## O on Se's site beside a vacancy of Se across the layer in free-standing monolayer 2H-WSe2
r2SCAN+rVV10 results
remark: not checked against measurements
zero-charge defect formation energy, reservoirs O$_2$ gas and elemental solid Se: 0.96 eV

## gas-phase negative ion formation via e⁻ + GeBrI → GeBr⁻ + I
B2GP-PLYP-D3(BJ)//ωB97X-D3(BJ) results
remark: not checked against measurements
0 K thermochemical threshold energy: 1.45 eV